* A15 V3Pb, -1.6% [111] uniaxial strain: LDA density of states within about 0.2 eV of the Fermi energy 1.316 states/eV per atom, strain energy 0.537 meV per atom, stress along the uniaxial loading direction (positive for tension) -1.020 GPa
* SnGePb6 (P-42m, #111), biaxially strained by +0.75% in the (001) plane: TPSS density of states within about 0.2 eV of the Fermi energy 0.252 states/eV per atom
* Pt2SSe2Te (P3m1): PBE+D3(BJ) density of states within about 0.2 eV of the Fermi energy 0.538 states/eV per atom
* CoAl (P213), +3.6% biaxial strain in the (111) plane, other dimensions held: PBEsol density of states within about 0.2 eV of the Fermi energy 0.906 states/eV per atom, strain energy 35.14 meV per atom, mean in-plane stress σ∥ (positive = tensile) 12.24 GPa
* TaNbRu6 (P4/mmm), +0.75% uniaxial strain along [100]: r²SCAN density of states within about 0.2 eV of the Fermi energy 1.103 states/eV per atom, stress along the uniaxial loading direction (positive for tension) 1.855 GPa
* Y2CNIBr, free-standing 2D crystal, in the La2CNIBr lattice: PBE density of states within about 0.2 eV of the Fermi energy 0.222 states/eV per atom
* Fe (Fm-3m): PBEsol density of states within about 0.2 eV of the Fermi energy 1.638 states/eV per atom, Fermi-surface average of vF 3.777 10⁵ m/s, spin polarisation of the electronic states near the Fermi level -8.26 %, Hill shear modulus 188.6 GPa, Young's modulus (Voigt–Reuss–Hill average) 467.1 GPa, elastic constant C11 451.8 GPa [expt.: Fe (Im-3m): Young's modulus = 210 GPa (welded); Fe (α bcc, Im-3m): shear modulus = 82 GPa]
* Ta2NbSi6 (C222, #21), +2% biaxial strain in (001), no Poisson relaxation: r²SCAN (remark: doubtful: the average over energy may be far from the value at the Fermi level itself, and can even change the other way) density of states within about 0.2 eV of the Fermi energy 0.336 states/eV per atom
* FeCoPt2B4 (Pm, #6), biaxially strained by +1.6% in the (100) plane: r²SCAN (remark: doubtful: the average over energy may be far from the value at the Fermi level itself, and can even change the other way) density of states within about 0.2 eV of the Fermi energy 0.236 states/eV per atom
* Ge2Ga2Te5 (P-3m1, #164), biaxially strained by -2.4% in the (0001) plane: rev-vdW-DF2 (remark: doubtful) density of states within about 0.2 eV of the Fermi energy 0.428 states/eV per atom, strain energy 8.182 meV per atom
* VPS4, free-standing 2D crystal: PBEsol density of states within about 0.2 eV of the Fermi energy 0.530 states/eV per atom, spin polarisation of the electronic states near the Fermi level 77.36 %, maximum local spin moment 1.663 Bohr magnetons
* WCu (R-3m, #166), in the TiCu lattice: LDA density of states within about 0.2 eV of the Fermi energy 0.565 states/eV per atom, Fermi-surface average of vF 6.248 10⁵ m/s
* CrFeAs2 (P-3m1, #164), +1.5% biaxial strain in (0001), no Poisson relaxation: PBE density of states within about 0.2 eV of the Fermi energy 0.686 states/eV per atom, Fermi-surface average of vF 3.253 10⁵ m/s, spin polarisation of the electronic states near the Fermi level 47.08 %, maximum local spin moment 2.461 Bohr magnetons, strain energy 5.724 meV per atom, mean in-plane stress σ∥ (positive = tensile) 4.214 GPa
* Ti4NbN5 (C2/m): PBE density of states within about 0.2 eV of the Fermi energy 0.433 states/eV per atom
* ScZrVMn (Pmmm, #47): PW91 (remark: not the ground state) density of states within about 0.2 eV of the Fermi energy 1.328 states/eV per atom, Fermi-surface average of vF 2.480 10⁵ m/s, spin polarisation of the electronic states near the Fermi level -37.82 %, maximum local spin moment 1.871 Bohr magnetons
* CeNi2Si2 (I4/mmm, #139): WC density of states within about 0.2 eV of the Fermi energy 1.075 states/eV per atom